At the DFT-LDA level, Zr3TiSeTe7 [P3m1] (remark: doubtful: the k-mesh, or the interpolation on it, may be too coarse) shows a density of states within about 0.4 eV of the Fermi energy of 0.476 states/eV per atom.
At the HSE06 hybrid DFT level, a neutral In antisite on the Ta site in TaNi6In [P4/mmm] (cell size N_atoms = 32) (remark: doubtful: the average over energy may be far from the value at the Fermi level itself, and can even change the other way) shows a density of states within about 0.4 eV of the Fermi energy of 0.324 states/eV per atom.
According to WC, La9In3C2 [P-3m1] has a density of states within about 0.4 eV of the Fermi energy of 0.891 states/eV per atom.
At the r2SCAN+D3(BJ) level, NbMo3S4Se4 [P-6m2] shows a density of states within about 0.4 eV of the Fermi energy of 0.209 states/eV per atom.
According to optB88-vdW, Nb2MoWSe8 [Pmm2] has a density of states within about 0.4 eV of the Fermi energy of 0.583 states/eV per atom and a formation energy referenced to the Pmma phases of NbMoSe4 and NbWSe4 of 0.018 meV per atom.
According to r2SCAN meta-GGA, a neutral vacant Ga site (site 2 of 2) in VFe4Ga3 [I4/mmm] (cell size N_atoms = 32) (remark: doubtful: it relaxed to a cell whose proportions differ from the given one's by over 8%) has a density of states within about 0.4 eV of the Fermi energy of 0.673 states/eV per atom, a spin polarisation near the Fermi level of -48.88 %, a net spin magnetic moment per cell of 32.57 μ_B and a maximum local spin moment of 2.760 μ_B.
At the AM05 level, Ba2GaAl4Si3 [P-4m2] (remark: doubtful) shows a density of states within about 0.4 eV of the Fermi energy of 0.352 states/eV per atom.
According to DFT (PBEsol), a neutral vacant Si site (4-fold site) in YNi3Si3 [I4/mmm] (cell size N_atoms = 28) has a density of states within about 0.4 eV of the Fermi energy of 0.474 states/eV per atom.
According to r2SCAN meta-GGA, HfTa2Rh3Zn6 [Cmm2] has a density of states within about 0.4 eV of the Fermi energy of 0.450 states/eV per atom, an isotropic shear modulus μ (Hill approximation) of 62.72 GPa, a modulus of elasticity (Hill average) of 165.2 GPa, a formation energy referenced to the P4mm phases of TaRhZn2 and HfRhZn2 of 7.590 meV per atom, a Voigt-Reuss-Hill Poisson ratio ν_VRH of 0.317 and a longitudinal sound speed in the polycrystalline material of 4.527 km s⁻¹.
According to rVV10, Br substituting for Se (next to 3 W) in TaWS2Se2 [R3m] (1 in 8) (remark: doubtful: the average over energy may be far from the value at the Fermi level itself, and can even change the other way) has a density of states within about 0.4 eV of the Fermi energy of 0.435 states/eV per atom.
At the TM level, a neutral Ag self-interstitial in Au3Ag2 [P4/m] (cell size N_atoms = 30) shows a density of states within about 0.4 eV of the Fermi energy of 0.262 states/eV per atom.
According to mBEEF, a neutral Mg antisite on the Pd site (site 1 of 3) in Mg2Pd3Sn2 [R3m] (cell size N_atoms = 28) has a density of states within about 0.4 eV of the Fermi energy of 0.369 states/eV per atom.
According to DFT (PBEsol), a Pd substitutional on Rh in Rh2NiSn [Fm-3m] (1 out of 16) has a density of states within about 0.4 eV of the Fermi energy of 1.234 states/eV per atom, a net spin magnetic moment per cell of 6.822 μ_B and a maximum local spin moment of 0.559 μ_B.
According to r2SCAN+D3(BJ)+SOC, SrMo6PS7 [P1] (closely spaced dopants) (remark: doubtful: the cells may differ in a second way, such as a distortion that only some of them made, so their differences needn't come from the stated change) has a density of states within about 0.4 eV of the Fermi energy of 0.375 states/eV per atom.
According to DFT (PBEsol), Zr substituting for Yb in YbPdPb [P-62m] (1 in 9) (remark: doubtful: the average over energy may be far from the value at the Fermi level itself, and can even change the other way) has a density of states within about 0.4 eV of the Fermi energy of 4.096 states/eV per atom.
According to AM05, a Pd substitutional on Cu in Sc3Cu2Zn [P4/mmm] (12.5% Pd-doped) has a density of states within about 0.4 eV of the Fermi energy of 0.840 states/eV per atom.
According to MVS, a Cu substitutional on Si in Zr2Si [I4/mcm] (1 out of 8) has a density of states within about 0.4 eV of the Fermi energy of 0.626 states/eV per atom.
According to r2SCAN+SOC, a Pb substitutional on Pd in Pd2TeSe6 [P-31m] (1 out of 6) has a density of states within about 0.4 eV of the Fermi energy of 0.403 states/eV per atom.
According to r2SCAN meta-GGA, a neutral vacant Al site in MnCoPtAl [F-43m] (cell size N_atoms = 32) has a density of states within about 0.4 eV of the Fermi energy of 0.463 states/eV per atom, a net spin magnetic moment per cell of 39.2 μ_B and a maximum local spin moment of 3.677 μ_B.
At the r2SCAN+SOC level, ScHf3Al8 [P3m1] shows a density of states within about 0.4 eV of the Fermi energy of 0.380 states/eV per atom.
At the r2SCAN meta-GGA level, Si substituting for Sb in V6GeSb [Pm-3] (1 in 4) shows a density of states within about 0.4 eV of the Fermi energy of 1.065 states/eV per atom.
At the HSE06 hybrid DFT level, a Fe substitutional on Rh (11-fold site) in ZrRh5Si [P4/mmm] (1 out of 20) shows a density of states within about 0.4 eV of the Fermi energy of 0.506 states/eV per atom, a spin polarisation near the Fermi level of -0.49 %, a net spin magnetic moment per cell of 3.287 μ_B and a maximum local spin moment of 3.542 μ_B.
According to rVV10, MnRhSb [F-43m] has a density of states within about 0.4 eV of the Fermi energy of 0.643 states/eV per atom, a spin polarisation near the Fermi level of 17.92 % and a maximum local spin moment of 3.416 μ_B.
According to DFT (PBEsol), Pd2Pt6Si [Immm] has a density of states within about 0.4 eV of the Fermi energy of 0.955 states/eV per atom.
At the r2SCAN+rVV10 level, Ni3AuSb8 [R-3] shows a density of states within about 0.4 eV of the Fermi energy of 0.336 states/eV per atom.
According to DFT-LDA, CsCl-type PdCu has a density of states within about 0.4 eV of the Fermi energy of 1.130 states/eV per atom.
According to r2SCAN meta-GGA, LaVOSe2 [C2/m] (remark: doubtful) has a density of states within about 0.4 eV of the Fermi energy of 0.247 states/eV per atom.
At the HSE06 hybrid DFT level, WMo14Al [P4/mmm] shows a density of states within about 0.4 eV of the Fermi energy of 0.442 states/eV per atom.
At the rMS-RPBEl level, Zr2WMoC4 [P2/m] shows a density of states within about 0.4 eV of the Fermi energy of 0.301 states/eV per atom.
At the SG4 level, VPt4 [C2/m] shows a density of states within about 0.4 eV of the Fermi energy of 1.148 states/eV per atom.
At the DFT (PBEsol) level, K2H2Co3V2O10 [C2/m] shows a density of states within about 0.4 eV of the Fermi energy of 0.405 states/eV per atom, a spin polarisation near the Fermi level of -88.96 % and a maximum local spin moment of 2.514 μ_B.
At the r2SCAN+SOC level, a Sr substitutional on Ca in BaCaAg2Zn2 [C2/m] (1 out of 4) shows a density of states within about 0.4 eV of the Fermi energy of 0.646 states/eV per atom.